Simulation summary

Compound	Case	Functional	Remark	ΔG at 25 °C from the lower to the upper of the two points defining the ωB97M-V barrier [kJ mol⁻¹]
the aqueous cleavage of the Si-C bond of SiF3-CH2F (a cluster model of a low-k film, as made or after a plasma) by HF	3 further explicit waters, etchant at 1 mol/L, associative path	B3LYP-D4/C-PCM	this method missed its lab check	145.5
Ti–O cleavage reaction Ti(OH)₃–OSi(OH)₃ + H₂O₂ in water (titanium silicate cluster model, O–O bond unbroken)	3 additional explicit water molecules, 1 M etchant, pathway in which the metal first binds the incoming group	B3LYP-D4/C-PCM	this method missed its lab check; the metal has fewer neighbors than in many solids, so may react far more easily than its film; the metal may hold too few waters; ωB97M-V's barriers on metals are below measured ones; forms with a further bridge, which can be much lower, were left out	45.5
hydrolytic Si–H bond scission in Si(SiH₃)₂F–H promoted by the acid H₃O⁺ in aqueous solution (silicon cluster model)	3 additional explicit water molecules, 1 M etchant, associative mechanism	B3LYP-D4/C-PCM	this method missed its lab check; probably too high, as the hydronium must stay beside the bond	113.3
Si–Si bond oxidation by H₂O₂ in the presence of HCl in water (SiH₂F-SiH₃ cluster model of Si)	3 additional explicit water molecules, 1 M preassociated etchant, single-step oxidation	B3LYP-D4/C-PCM	this method missed its lab check	78.8